| crystal | symmetry | method | result |
|---|---|---|---|
| La₃NiPt₂Zn₃ | No. 189 | r²SCAN | calculated VBM–CBM gap 0.0 eV |
| Bi₄O₁₁Ta₂ | No. 2 | r²SCAN | mean Bader atomic volume of bismuth 18.8 Å^3; mean Bader atomic volume of tantalum 9.1 Å^3; mean Bader atomic volume of oxygen 14.0 Å^3 |